PtCo$_{4}$Mo in F$\bar{4}$3m | MACE-MPA-0 (machine-learned potential) | speed of sound (longitudinal, polycrystalline) 5.428 km s⁻¹ | transverse wave speed c$_{T}$ in a polycrystalline solid 2.919 km s⁻¹ | Debye characteristic temperature from elastic data 423.2 K
RhUSb in F$\bar{4}$3m | MACE-MPA-0 (machine-learned potential) | speed of sound (longitudinal, polycrystalline) 4.159 km s⁻¹ | transverse wave speed c$_{T}$ in a polycrystalline solid 2.056 km s⁻¹ | Debye characteristic temperature from elastic data 241.9 K